Calculated properties

crystal  symmetry  system  functional  remark  E_form [eV]
Ta2AsP  Imm2  neutral P vacancy, 36-atom host supercell, chemical potentials taken from the elemental phases  PBE  -  4.4
hexagonal trisodium bismuthide  P6_3/mmc  neutral Bi self-interstitial, 24-atom cell, Bi-rich growth conditions  r2SCAN  doubtful: the cell, or its vacuum, may be too small for this result  0.6
ZrTiN2  R-3m  neutral antisite Ti on the Zr sublattice, 28-atom host supercell, chemical potentials taken from the elemental phases  PBEsol  -  0.1
HfZrS4  P-3m1  neutral S vacancy (next to 3 Hf), 24-atom host supercell, chemical potentials taken from the elemental phases  PBE+D3(BJ)  doubtful  4.3
W3Ge2Si4  Fmm2  neutral W vacancy (next to 2 Ge and 8 Si), 27-atom host supercell, chemical potentials taken from the elemental phases  PET-OMAD-S (machine-learned potential)  -  3.2
In4Al3P5As2  Cm  neutral As vacancy (next to 3 Al and 1 In), 42-atom host supercell, chemical potentials taken from the elemental phases  PBEsol  -  3.6
GaAlP2  R3m  neutral P vacancy (next to 3 Ga and 1 P), 28-atom host supercell, chemical potentials taken from the elemental phases  LDA  doubtful: it includes the strain energy of another functional's geometry  2.6
Hf3Cu4Ge2  P-62m  neutral Hf vacancy, 27-atom host supercell, chemical potentials taken from the elemental phases  MACE-MPA-0 (machine-learned potential)  -  2.2
alpha-lithium aluminium oxide  R-3m  neutral interstitial F, in-plane biaxial strain of -0.75%, (0001) orientation (pseudocubic {111}), 28-atom simulation cell, elemental phases as reference  PBEsol  -  2.4
WMoS3Te  Imm2  neutral antisite S on the Te sublattice, 24-atom host supercell, chemical potentials taken from the elemental phases  PBE+D3(BJ)  -  -1.4
MoSSe  P-6m2  neutral antisite Mo on the S sublattice, referenced to the elemental phases, 24 atoms per supercell, biaxial ε∥ = +2% in (0001)  PBE+D2  doubtful: it includes the strain energy of another functional's geometry  5.1
RbAu4In2  I4/mcm  neutral Au-on-In antisite, 28-atom cell, from the pure elements  PBEsol  -  0.6
TiSnS4  P3m1  neutral Ti vacancy, 24-atom host supercell, chemical potentials taken from the elemental phases  PBE+D3(BJ)  -  7.5
Bi2Sb2STe5  P1  neutral Sb-on-Te antisite (site 1 of 5), 30-atom cell, from the pure elements  PBEsol  doubtful  0.6
SnSi2Ge3  Cm  neutral antisite Ge on the Si sublattice (site 3 of 4), 36-atom host supercell, chemical potentials taken from the elemental phases  PBEsol  -  0.0
LiHg3  P6_3/mmc  neutral Li vacancy, 24-atom cell, Hg-rich growth conditions  r2SCAN  -  0.2
Ga2Al2GeO8  C2/m  neutral O vacancy (next to 2 Al and 1 Ge), 39-atom cell, from the pure elements  r2SCAN  -  5.6
CdZnO2  P3m1  neutral Zn vacancy (site 1 of 2), 32-atom host supercell, chemical potentials taken from the elemental phases  r2SCAN  -  6.2
Ir4SiGe3  R3  neutral antisite Ir on the Ge sublattice, 32-atom host supercell, chemical potentials taken from the elemental phases  PBEsol  doubtful: the cell isn't fully relaxed  1.6
Cu2ZnSiSe4  I-4  neutral Zn-on-Si antisite, 32-atom cell, from the pure elements  PBE  doubtful: it includes the strain energy of another functional's geometry  0.3
β-trilithium antimonide  -  neutral Sb vacancy, 32-atom cell, Sb-rich growth conditions  LDA  -  3.8
Ti2BSn  P6_3/mmc  neutral Ti self-interstitial, 32-atom host supercell, chemical potentials taken from the elemental phases  PET-OMat-S (machine-learned potential)  -  4.2
lanthanum stannate pyrochlore  -  neutral O vacancy (next to 4 La), 44-atom host supercell, chemical potentials taken from the elemental phases  MACE-MPA-0 (machine-learned potential)  -  6.6
NiSbS  P213  neutral S-on-Sb antisite, 24-atom cell, from the pure elements  LAK  doubtful: it includes the strain energy of another functional's geometry  0.1